Computed values

When a single Co adatom on Cu(100) with Mn in a quarter of its top layer is calculated with transition-state theory on PBEsol (remark: not checked against measurements; a lower route may have been missed; the added element's arrangement is assumed; the prefactor is assumed, and may be tenfold off), the site-exchange rate per path with a top-layer atom, 25 °C is 0.0095 s⁻¹, the site-exchange rate per path with a top-layer atom, 100 °C is 8.4 s⁻¹, the site-exchange rate per path with a top-layer atom, 250 °C is 19000 s⁻¹ and the site-exchange rate per path with a top-layer atom, 400 °C is 1.4e+06 s⁻¹.